First-principles data

* Ti2TaNbSi2Ge2 in Pmm2, 1 + 1 superlattice: DFT-PBE heat of formation -0.34 eV atom⁻¹
* VO<sub>2</sub>(R): DFT-PBEsol near-Fermi-level density of states (DOS, window half-width ≈ 0.4 eV) 0.547 states/eV per atom, spin polarization around the Fermi energy 69.13 %, largest local magnetic moment (spin contribution) 1.016 μB
* PtNiFe<sub>2</sub>B<sub>4</sub> in Pm, 2 + 2 superlattice: DFT-PBEsol average volume per atom 8.4 Å³/atom
* In2GaAlAs2P2 in Cm, No. 8, 2 + 2 superlattice: DFT-PBEsol density 4.648 g/cc, average nearest-neighbor distance 2.437 Å, lattice parameter along the a axis 13.55 Å, b lattice parameter 4.081 Å, cell parameter along the c axis 7.061 Å, lattice parameter β (conventional cell) 100.1 °